Simulation summary

NaCl-type indium monoselenide, +1.5% biaxial strain in the (001) plane | PBEsol+SOC | density of states within about 0.2 eV of the Fermi level: 0.480 states/eV per atom | mean Fermi velocity: 8.563 10⁵ m/s
tetragonal Ti₄C₃ (I4/mmm) | MS1 | density of states within about 0.2 eV of the Fermi level: 0.355 states/eV per atom